First-principles data

At the LAK on r2SCAN geometries level, an O atom (bonded to 3 In and 1 Ga; 3.65 Å from the defect) at an O vacancy (charge 0; the missing O was bonded to 1 In and 3 Zn; nearest metals In at 1.6 Å, Zn at 1.8 Å, Zn at 2.2 Å, Zn at 2.6 Å and In at 3.2 Å) in InGaZnO4 in the amorphous state (remark: such values missed their lab check; a learned potential made the glass; the sign means little, as η is near 1) shows a ¹⁷O quadrupolar coupling constant C_Q of -1.62 MHz.